Simulation summary

At the HSE06 on r²SCAN geometries level, Be interstitial at the Ga-core 30° Shockley partial dislocation in cubic GaAs (F-43m, No. 216) (Burgers vector 1/6⟨112⟩, line along ⟨110⟩, glide plane (111), core structure: glide set, with its core atoms paired along the line, one defect per 16.0 Å of line) (remark: not checked against measurements; includes the potential of a charged line, which depends on the cell) shows a charge transition level ε(+2/0) at the dislocation core, relative to the bulk VBM of 0.75 eV.
According to DFT (PBEsol), indium at the Σ13 (431)[-111] symmetric tilt boundary of body-centered cubic Mo (one solute atom per 1.01 nm²) (remark: only its sign in r2SCAN was checked against measurements) has a Rice-Wang strengthening energy per solute atom (positive = strengthening, negative = embrittling), solute left at its as-cleaved site of -1.43 eV.
According to HSE06-D3(BJ)//r²SCAN+rVV10, the etch step *Ga + *PH2 + HBr(g) → *Ga-Br + PH3(g) (HBr turning PH2 into PH3; once the site has reacted with 2 HBr) on bare GaP(110) (1.25 nm² cell) (remark: not checked against measurements; a higher saddle may lie on the way; the saddle covers only a later part of the step) has an E(TS) − E(adsorbed state) of 0.83 eV and a TS energy relative to separated reactants of 0.23 eV.
According to ωB97M-V/SMD//B3LYP-D4, the intermediate in the aqueous cleavage of the Si-O bond of Si(OH)3-OSi(NH2)3 (a cluster model of silicon oxynitride) by HF with H3O⁺ (3 further explicit waters, etchant at 1 mol/L, its parts already together, associative path; at this point: adduct) has a Si–O(leaving group) Wiberg bond index of 0.52, an intrinsic atomic orbital partial charge on the central silicon atom of 1.93 e, an IAO charge on the leaving O of -1.00 e and a Wiberg bond order (WBO) of the new silicon–fluorine bond of 0.48.